Calculated properties

Compound  Symmetry  Case  Theory  Remark  Result  experiment
ordered In0.4Ga0.2Al0.4N  R3m, no. 160  -  PET-MAD-S 1.6 (machine-learned potential)  -  frequency of the lowest Γ-point optical mode (negative values denote imaginary frequencies) 61.90 cm⁻¹  -
MoGaAs  I4mm  -1.6% biaxial strain in the (110) plane  PBEsol  -  mean density of states in a window of roughly ±0.2 eV centred on E_F 0.207 states/eV per atom; Fermi-surface average of v_F 3.546 10⁵ m/s; E_strained − E_unstrained 9.947 meV/atom; average of the two in-plane principal stresses (tension taken as positive) -6.961 GPa  -
ordered Ge0.25Sn0.75S1.25Se0.75  Pm, no. 6  (001)-plane biaxial strain: +0.8%  PBE+D3(BJ)  -  calculated E_g^dir 0.617 eV  -
ruthenium carbide Ru2C3  P63/mmc, no. 194  -  LAK  -  calculated bandgap energy 0.00 eV  -
NbCo2Al  P4/mmm  -  PBE  -  frequency of the lowest Γ-point optical mode (negative values denote imaginary frequencies) 161.1 cm⁻¹  -
Pd-In compound PdIn3  Pm-3m, no. 221  using the PdCd3 cell parameters  PET-OMat-S (machine-learned potential)  -  Voigt–Reuss–Hill shear modulus 12.02 GPa; VRH-averaged elastic modulus E 34.79 GPa; c11 141.2 GPa; c12 94.51 GPa; c44 7.45 GPa; ν (Hill average) 0.447  -
ordered Cd0.25Mg0.75O  P3m1, no. 156  -  PW91  -  CBM effective mass 0.30 m₀  -
Fe-Co-Ni compound Fe3Co2Ni  P-3m1, no. 164  -  MACE-MPA-0 (machine-learned potential)  without LO-TO splitting  highest Γ-point phonon frequency 233 cm⁻¹  -
HfZr2N3  P-3m1  -  PBE+rVV10L  -  V/N 11.9 A^3/atom  -
Ta-Co-Cu compound TaCoCu  Cmcm, no. 63  sheared by +1.5% between the [001] and [010] axes  PBEsol  -  mean nearest-neighbour (NN) spacing 2.480 angstrom; minimum first-shell distance around Cu 2.325 angstrom; longest Cu–neighbour distance in the first coordination sphere 2.403 angstrom  -
Mo2SSe3  P-6m2  -  GFN1-xTB (tight binding)  doubtful: it relaxed to a cell whose proportions differ from the given one's by over 8%  V/N 19.6 A^3/atom  -
4H-SiC  P63mc  started as P63mc  PBE  -  ΔE_f -0.27 eV atom⁻¹  formation enthalpy = -66.6 kJ/mol, or -0.345 eV/atom (4H)